Simulation summary

| Compound | Symmetry | System | Theory | Result |
|---|---|---|---|---|
| Bi2WO6 | Aea2 | - | HSE06 | computed VBM–CBM gap 3.5 eV |
| LiCuO | I4/mmm | neutral Cu vacancy, Cu-rich | PBEsol | formation enthalpy 1.1 eV |
| LuWO4 | P2/c | - | r2SCAN+U | ρ 9.93 g/cm³; signed distance to the hull of all other phases (positive above) 9 meV atom⁻¹ |
| Sc4In2O9 (01-12) | P-3c1 | - | G0W0 from r2SCAN, with the vacuum from r2SCAN | G0W0 ionization potential of the most stable surface 7.23 eV; one-shot GW electron affinity at the most stable facet 1.39 eV |
| 1T-PtSe2 | - | - | r2SCAN+rVV10 | bulk modulus B_0 46 GPa |
| AgVMoO5(TeO3) | P21/c | - | r2SCAN | mean atomic volume 16 Å^3/atom |
| PbO2 | P2/m | - | r2SCAN | net magnetic moment μ 0.0 μB per atom |
| YNi2 (11-22) | P6/mmm | non-spin-polarized | LDA | surface energy per unit area 1.7 J/m² |
| MgCdZnTeO6 | Pna21 | - | r2SCAN+rVV10 | net magnetic moment μ 0.0 μB per atom |
| Bi2CuSbO4(TeO3)2 | P-1 | - | r2SCAN | computed VBM–CBM gap 1.8 eV |
| MoGa2 | Fddd | - | r2SCAN+rVV10 | ΔE_f -0.1 eV/atom |
| Be2Ga2Al4O11 (115) | C2/c | - | r2SCAN | surface energy per unit area 1.6 J/m² |
| AgPd2GaSe4 | Pmmn | - | r2SCAN | ρ 6.94 g/cm³; signed distance to the hull of all other phases (positive above) 79 meV atom⁻¹; cohesive energy (E_coh) 3.39 eV/atom |
| NiAs-type PtSn (10-10) | - | slab: large | r2SCAN | r2SCAN-calculated hydrogen adsorption energy ΔE_H -0.23 eV; E_ads of CO (r2SCAN) -0.69 eV; atomic hydrogen adsorption energy minus CO adsorption energy from the r²SCAN meta-GGA 0.45 eV |
| CuAsTe | Pnma | - | r2SCAN+rVV10 | ΔE_f 0.0 eV/atom |
| NaTl3Cr2V2Cl12 | P1 | - | HSE06 | computed E_gap with SO coupling 3.11 eV |